Simulation summary

According to rev-vdW-DF2, an ordered monolayer of the alcohol C12H26O (R-OH → RO* + ½ H2, R = dodecyl) on bare Au(111) (5.49 molecules per nm², 2 per cell) (remark: without the herringbone reconstruction) has a tail gauche bond count of 0 per cell, a mean number of adsorbate–substrate bonds of 2 per molecule and an average O(molecule)–Au(surface) bond distance of 2.27 Å.
According to rev-vdW-DF2, an ordered monolayer of the thiol C12H23F3S (R-SH → RS* + ½ H2, R = 12,12,12-trifluorododecyl) on clean TiN(100) (molecules packed at 4.48 per nm², 2 to a cell) has a tail gauche bond count of 0 per cell, a mean number of adsorbate–substrate bonds of 2 per molecule and an average S(molecule)–Ti(surface) bond distance of 2.62 Å.
According to rev-vdW-DF2, an ordered monolayer of the alkyne C6H10 (R-C≡CH → RCC* + ½ H2, R = butyl) on Ag(111) (clean surface) (molecules packed at 4.63 per nm², 1 to a cell) has a tail gauche bond count of 0 per cell, a mean number of adsorbate–substrate bonds of 3 per molecule and an average C(molecule)–Ag(surface) bond distance of 2.30 Å.
At the rev-vdW-DF2 level, an ordered monolayer of the phosphonic acid C8H19O3P (R-PO(OH)2 → RPO3* + H2, R = octyl) on Ni(111) (clean surface) (molecules packed at 3.21 per nm², 1 to a cell) shows a tail gauche bond count of 0 per cell, a mean number of adsorbate–substrate bonds of 4 per molecule and an average O(molecule)–Ni(surface) bond distance of 1.98 Å.
According to rev-vdW-DF2, an ordered monolayer of the amine C10H6F17N (R-NH2 → RNH2*, R = 1H,1H,2H,2H-perfluorodecyl) on Cu(100) (clean surface) (molecules packed at 2.25 per nm², 1 to a cell) has a tail gauche bond count of 0 per cell, a mean number of adsorbate–substrate bonds of 1 per molecule and a N(molecule)–Cu(surface) bond length of 2.12 Å.
At the rev-vdW-DF2 level, an ordered monolayer of the phosphonic acid C18H39O3P (R-PO(OH)2 → RPO3H* + H*, R = octadecyl, H* on a surface anion) on clean AlN(101̄0) (molecules packed at 3.24 per nm², 1 to a cell) (remark: protons moved, so the layer isn't quite the equation's product) shows a tail gauche bond count of 0 per cell, a mean number of adsorbate–substrate bonds of 2 per molecule and an average O(molecule)–Al(surface) bond distance of 1.76 Å.
According to rev-vdW-DF2, an ordered monolayer of the alcohol C10H5F17O (R-OH → RO* + H*, R = 1H,1H,2H,2H-perfluorodecyl, H* on a surface anion) on bare anatase TiO2(101) (3.45 molecules per nm², 2 per cell) (remark: protons moved, so the layer isn't quite the equation's product) has a tail gauche bond count of 0 per cell, a mean number of adsorbate–substrate bonds of 1 per molecule and an average O(molecule)–Ti(surface) bond distance of 2.26 Å.
At the rev-vdW-DF2 level, an ordered monolayer of the amine C10H6F17N (R-NH2 → RNH2*, R = 1H,1H,2H,2H-perfluorodecyl) on Ti(0001) (clean surface) (molecules packed at 2.69 per nm², 1 to a cell) (remark: r2SCAN+rVV10's magnetism here may be an artefact; without spin, though the layer may be magnetic) shows a tail gauche bond count of 0 per cell, a mean number of adsorbate–substrate bonds of 1 per molecule and a N(molecule)–Ti(surface) bond length of 2.22 Å.